Simulation summary

rhombohedral In₂S₄Zn (R3m, #160), freestanding sheet, 1L nanosheet by LDA -> formation enthalpy -0.61 eV per atom
GeSi₃W₂ (Amm2, #38) by PBEsol (remark: doubtful: it includes the strain energy of another functional's geometry) -> formation enthalpy -0.31 eV per atom
Zn2Cd2SSeTe2 (Pmm2) by Stillinger-Weber (force field) -> speed of sound (shear waves, polycrystal) 2.234 km/s, elastic Debye temperature θD 247.2 K
MgZn₂S₃ (magnesium zinc sulfide) (R3m, #160), In on the Zn site (site 3 of 4), site fraction 1/16 by PBEsol (remark: doubtful: it includes the strain energy of another functional's geometry) -> substitution energy E_sub 1.55 eV
(10-10) wurtzite GaSb surface (P6₃mc, #186), 3.7 Å thick film by PBE+D3(BJ) -> EA 3.48 eV; vs experimental value: GaSb (cubic, F-43m): electron affinity 4.06 eV (300 K)
Ag₂Bi₂S₃Se (R-3m, #166) by PBEsol -> volume per atom 21.9 Å3/atom
(001) MnP-type GePd surface (Pnma, #62), 12.4 Å thick film by PBE -> average DOS within approximately ±0.2 eV of the Fermi level 0.399 states/eV per atom
MoS₂Se₂Ta (P3m1, #156), neutral antisite S on the Se sublattice (next to 3 Ta), 24 atoms per supercell, pure elements as reference by vdW-DF-cx (remark: doubtful: it includes the strain energy of another functional's geometry) -> formation energy E_f -0.69 eV